First-principles data

crystal, symmetry, system, measured, method, remark, VBM depth below vacuum [eV]
CsRbClI(112̄0) slab, "R3m, no. 160", 10.2 Å film, -, HSE06, -, 5.87
As₂Se₃ (arsenic selenide), "P2₁/c, no. 14", "ultrathin sheet, 1 layer", -, PBE+D3(BJ), -, 5.23
BiSeCl (bismuth selenochloride), "Pnma, no. 62", "(0 1 0) surface, 6.2 Å film", -, PBEsol+D3(BJ), -, 5.48
wurtzite tin carbide(112̄0) slab, "P6₃mc, no. 186", "7.1 Å film, hydrogen-capped", -, PBEsol, -, 4.75
wurtzite mercuric selenide(112̄0) slab, -, 6.6 Å film, HgSe (F-43m): ionisation energy = 5.8 eV (photoelectric threshold), r2SCAN, -, 5.77
TiCrCl₆, -, ultrathin sheet, -, PBEsol, -, 5.17
LaSO(1 1 0) slab, "Cmce, no. 64", 10.7 Å film, -, r2SCAN+D3(BJ), -, 3.80
BaSe₂ (barium diselenide), "C2/c, no. 15", "(0 1 0) surface, 12.0 Å film", -, r2SCAN+D3(BJ), -, 4.14
Al2S3, R-3c, "(10-10) surface, 5.2 Å film", -, r2SCAN, -, 6.99
Ga3AlP3As, R3m, "(11-20) surface, 7.8 Å film", -, PBE, -, 5.26
WSSe, "R3m, no. 160", "ultrathin sheet, 3 layers", -, LDA, doubtful, 4.08
sinoite (disilicon dinitride oxide), -, "(1 1 0) surface, 14.2 Å film", -, RPBE, -, 6.58
CdSe (cadmium selenide), -, "(110)-oriented film, about 8 Å thick, with S for the outermost Se", -, LDA, -, 5.48
InGaS₃(0 0 1) slab, "C2/m, no. 12", 7.0 Å film, -, HSE06@PBE, doubtful: a label or description may not fit the structure that was computed, 6.43
CaBiS2F, -, sheet, -, PBEsol, -, 5.06
HfSn₂S₄Se₂, -, ultrathin sheet, -, HSE06, doubtful, 6.93
LaSi₂NbO₈(1 0 0) slab, "I4̄m2, no. 119", 10.3 Å film, -, r2SCAN, -, 7.24
Sn3GeO4, I4mm, "sheet, 1 layer", -, HSE06@PBE, -, 6.11
W₂MoS₃Se₃, -, "substitutional Br impurity at the S site (BrS) (site 2 of 3) in a sheet, 1 in 9", -, PBEsol, -, 3.99
Sb₂Te₃ (antimony(III) telluride), -, ultrathin sheet, -, r2SCAN, -, 5.12
tetradymite-type Sb2SeTe2, R-3m, "sheet, 2 layers", -, r2SCAN+D3(BJ), -, 4.80
α-quartz SiO2, P3221, "(0001) surface, 9.1 Å film", SiO2 (amorphous): ionisation energy = 9.4 eV, LAK, -, 8.72
Pb₂SeS, -, ultrathin sheet, -, HSE06@PBE, -, 4.66
Pb6S3SeTe2, C2/m, "(100) surface, 19.8 Å film", -, HSE06, -, 4.87
Mg₂SSe(1 1 0) slab, "P4/mmm, no. 123", 5.3 Å film, -, r2SCAN+rVV10, -, 5.96
GaAl₄Sb₅(0 1 0) slab, "Imm2, no. 44", 10.9 Å film, -, revTPSS, -, 4.80
beta-Ge3N4, P63/m, "(0001) surface, 4.7 Å film", -, PBEsol, -, 6.16
CdCl2-type nickel(II) chloride, -, "ultrathin sheet, 2 layers", -, LDA+U, -, 7.71
In₃AsSb₂(112̄0) slab, "P3m1, no. 156", 9.0 Å film, -, revPBE, -, 4.45
cristobalite-type BAsO4, I-4, "(100) surface, 4.5 Å film", -, HSE06@PBE, -, 7.73
Zn₂SSe(112̄0) slab, "R3m, no. 160", 7.8 Å film, -, PBE+D3(BJ), -, 5.84
InN (indium(III) nitride), -, "(101̄0) surface, 12.2 Å film", -, r2SCAN, -, 5.13